DFT results

A surface Hf atom (bonded to 4 O and 2 F, and to F of the adsorbate; 3.3 Å below the adsorbate-free surface's top heavy atom) beside intact adsorbed MoF6 on amorphous HfO2 with 6.7 F per nm² (coverage 0.84 per nm²) was studied in r2SCAN on r2SCAN+rVV10 geometries (remark: one small patch, and a learned potential made the glass; the surface is metastable, as it has a lower form; a bond of the surface opens), where its ground-state Bader charge of Hf equals 2.69 e and its Bader atomic charge q(Hf) in the core-hole final state, hole charge counted equals 2.87 e.